Calculated properties

DFT-HSE06 run on diamond cubic silicon, Y interstitial, charge +1, spin 1, about C3v symmetry, nucleus: Si with 4 Si at 2.34 to 2.54 Å and 1 Y at 2.82 Å, 2.82 Å from the atom with the most spin, mean of 3 alike (remark: the ground state is unsure) finished: net spin within the atom's Voronoi cell = 0.079 electrons, Np↑ − Np↓ in the atom's PAW sphere = 0.012 electrons, d-orbital spin population in the atom's PAW sphere = 0.004 electrons
DFT-HSE06 run on 4H-silicon carbide, substitutional F impurity at the C site, 4H polytype, charge +2, spin 1/2, on the quasi-cubic site of C, about Cs symmetry, nucleus: F with 2 Si at 1.87 to 1.90 Å, part of the defect, 2.5 Å from the atom with the most spin (remark: this charge is never the stable one) finished: net spin within the atom's Voronoi cell = 0.122 electrons, Ns↑ − Ns↓ in the atom's PAW sphere = 0.019 electrons, Np↑ − Np↓ in the atom's PAW sphere = 0.015 electrons